Simulation summary

## antiperovskite La₃AlN (space group Pm3̄m)
r2SCAN meta-GGA results
shear modulus: 45 GPa
E-modulus: 112 GPa

## SrCoAs (space group P2₁3)
r2SCAN meta-GGA results
shear modulus: 19 GPa
E-modulus: 50 GPa

## Y₃Ge₄SiBr (space group Pmmn)
r2SCAN+rVV10 results
shear modulus: 47 GPa
E-modulus: 113 GPa

## nickel dinitrate (space group Pa3̄)
r2SCAN+U+rVV10 results
shear modulus: 18 GPa
E-modulus: 49 GPa

## CsGaS₂-mC16
r2SCAN+rVV10 results
shear modulus: 9 GPa
E-modulus: 24 GPa

## MgZn2-type ZrTc₂
r2SCAN meta-GGA results
shear modulus: 34 GPa
E-modulus: 98 GPa

## CaYMg₁₇ (space group R3m)
r2SCAN meta-GGA results
shear modulus: 27 GPa
E-modulus: 67 GPa

## Hf₈O₁₅F₂ (space group P1̄)
r2SCAN meta-GGA results
shear modulus: 85 GPa
E-modulus: 213 GPa

## Y₃InAs₂Te₂ (space group R3m)
r2SCAN meta-GGA results
shear modulus: 24 GPa
E-modulus: 53 GPa

## B₁₄As₃P₁₁ (space group P3m1)
r2SCAN+rVV10 results
shear modulus: 166 GPa
E-modulus: 373 GPa

## V₅O₉ (space group C2/m)
r2SCAN meta-GGA results
shear modulus: 52 GPa
E-modulus: 128 GPa

## NbNF₂ (space group P3₁21)
DFT (PBEsol) results
shear modulus: 45 GPa
E-modulus: 107 GPa

## Ni4Mn4Ti7TaO24 (space group R3)
r2SCAN meta-GGA results
shear modulus: 73 GPa
E-modulus: 192 GPa

## lutetium oxyhydroxide (space group I4/m)
r2SCAN meta-GGA results
shear modulus: 22 GPa
E-modulus: 60 GPa

## olivine-type LiScSiO₄
r2SCAN meta-GGA results
shear modulus: 70 GPa
E-modulus: 174 GPa

## Pt₈Ga (space group I4/mmm)
r2SCAN meta-GGA results
shear modulus: 65 GPa
E-modulus: 180 GPa

## Ag2ZnBe3Al2Te8 (space group P1)
r2SCAN+rVV10 results
shear modulus: 25 GPa
E-modulus: 65 GPa

## Li₂TlMgSbSe₄ (space group Cm)
r2SCAN+rVV10 results
shear modulus: 14 GPa
E-modulus: 37 GPa

## Pd₁₃Si₂ (space group P1̄)
r2SCAN meta-GGA results
shear modulus: 36 GPa
E-modulus: 102 GPa

## Pb₃CdI₈ (space group R3̄m)
r2SCAN+rVV10 results
shear modulus: 7 GPa
E-modulus: 19 GPa

## Zr₄Se₃S₅ (space group R3m)
r2SCAN+rVV10 results
shear modulus: 29 GPa
E-modulus: 72 GPa

## LiMnScWO6 (space group R3)
r2SCAN meta-GGA results
shear modulus: 79 GPa
E-modulus: 202 GPa

## Hf₂Zr₇InC₈Sb (space group P3m1)
r2SCAN meta-GGA results
shear modulus: 117 GPa
E-modulus: 287 GPa

## CsAl₆O₂N₅ (space group I4̄2m)
r2SCAN+rVV10 results
shear modulus: 46 GPa
E-modulus: 107 GPa

## Zr₆Ge₅ (space group Ibam)
r2SCAN meta-GGA results
shear modulus: 78 GPa
E-modulus: 195 GPa

## CdGe₂O₅ (space group Pbam)
r2SCAN meta-GGA results
shear modulus: 77 GPa
E-modulus: 203 GPa

## PrPdTl (space group P6̄2m)
r2SCAN meta-GGA results
shear modulus: 28 GPa
E-modulus: 76 GPa

## CaHf₇O₁₅ (space group P1)
r2SCAN meta-GGA results
shear modulus: 85 GPa
E-modulus: 221 GPa

## barium thiosilicate (space group Pnma)
r2SCAN meta-GGA results
shear modulus: 16 GPa
E-modulus: 43 GPa

## Sc₂Ti₆N₇ (space group Fm3̄m)
DFT (PBEsol) results
shear modulus: 170 GPa
E-modulus: 414 GPa

## Ba₅Bi₂O₂ (space group P4/mmm)
r2SCAN+rVV10 results
shear modulus: 17 GPa
E-modulus: 46 GPa

## BaB₂C₂ (space group P4/mbm)
DFT (PBEsol) results
shear modulus: 81 GPa
E-modulus: 201 GPa